Computed values

ordered Cs₁.₅Rb₁.₅Sr₂NbO₆ in C2/m / r²SCAN+rVV10 / net spin moment: 0.00 μ_B/atom
HfH2TeO6 in P1, (1-10) surface / r²SCAN+D4 / E_surf: 0.85 J/m²
Hf₁₃Mo₃N₁₆ (hafnium molybdenum nitride) in R3m / DFT (r2SCAN) / elastic shear modulus: 135 GPa / Young's modulus E: 350 GPa
Ta-W-Sn compound TaW₂Sn in P4/nmm / DFT (r2SCAN) / net spin moment: 0.00 μ_B/atom